| Crystal | Method | Remark | Total energy relative to the CaF₂-type structure [meV per atom] |
|---|---|---|---|
| t-hafnium oxide | PW91 | doubtful: it includes the strain energy of another functional's geometry | -25.39 |